1. bare ruthenium(0001), reaction CHO2* + H2O → HCOOH + OH* at a full inhibitor layer of HCOOH (bound by HCOOH → CHO2* + ½ H2; 7.6 per nm²), 1.57 nm² periodic slab, gas held at 10 Pa: transition-state theory on optB88-vdW//r2SCAN+rVV10 (remark: r2SCAN+rVV10 missed its lab check on layers' densities and losses; other bonds change too) log10 of the net rate per site in s⁻¹ at 150 °C, for this reaction in the absence of competing ones -11.7, log10 of the net rate per site in s⁻¹ at 250 °C, for this reaction in the absence of competing ones -9.5, log10 of the net rate per site in s⁻¹ at 350 °C, for this reaction in the absence of competing ones -7.9, log10 of the net rate per site in s⁻¹ at 450 °C, for this reaction in the absence of competing ones -6.7
2. amorphous Si$_3$N$_4$ film surface with NH$_2$ and NH site densities of 4.3 and 4.3 nm⁻², respectively, reaction N-H* + Ru(tmm)(CO)3 → N-Ru(CO)3(tmm·H)* (Ru(tmm)(CO)3 = tricarbonyl(trimethylenemethane)ruthenium) at a full inhibitor layer of 2,2,6,6-tetramethyl-3,5-heptanedione (enol) (bound by Hthd + NH2* → C11H19O2* + NH3; 1.7 per nm²), 1.16 nm² periodic slab, gas held at 10 Pa: transition-state theory on optB88-vdW//r2SCAN+rVV10 (remark: not checked against measurements; from a constrained structure, not a true saddle; its edge-sharing tetrahedra may be unusually reactive; one patch of a glass that a learned potential made; the final products' energy is unknown; the slab has a lower form; with estimated vibrations) log10 of the net rate per site in s⁻¹ at 150 °C, for this reaction in the absence of competing ones -45.2, log10 of the net rate per site in s⁻¹ at 250 °C, for this reaction in the absence of competing ones -36.7, log10 of the net rate per site in s⁻¹ at 350 °C, for this reaction in the absence of competing ones -30.9
3. amorphous HfO$_2$ surface with an OH density of 6.7 nm⁻², reaction O-H* + HfI4 → O-HfI3* + HI at a full inhibitor layer of butylphosphonic acid (bound by BuPO3H2 + OH* → PC4H10O3* + H2O; 3.3 per nm²), 1.19 nm² periodic slab, gas held at 10 Pa: transition-state theory on r2SCAN+rVV10 (remark: not checked against measurements; from a constrained structure, not a true saddle; one patch of a glass that a learned potential made; the true top may be higher; with estimated vibrations) log10 of the net rate per site in s⁻¹ at 150 °C, for this reaction in the absence of competing ones -8.8, log10 of the net rate per site in s⁻¹ at 250 °C, for this reaction in the absence of competing ones -7.5, log10 of the net rate per site in s⁻¹ at 350 °C, for this reaction in the absence of competing ones -6.6
4. amorphous Al2O3 with 7.2 OH per nm², reaction O-H* + GaMe3 → O-GaMe2* + CH4 (GaMe3 = trimethylgallium) at a full inhibitor layer of (dimethylamino)trimethylsilane (bound by SiMe3(NMe2) + H* → SiC3H9* + C2H7N; 2.7 per nm²), 1.11 nm² cell, gas at 10 Pa: transition-state theory on r2SCAN+rVV10 (remark: not checked against measurements; one patch of a glass that a learned potential made; the slab has a lower form; with estimated vibrations) log10 of the net rate per site in s⁻¹ at 150 °C, for this reaction in the absence of competing ones -5.6, log10 of the net rate per site in s⁻¹ at 250 °C, for this reaction in the absence of competing ones -4.9, log10 of the net rate per site in s⁻¹ at 350 °C, for this reaction in the absence of competing ones -4.4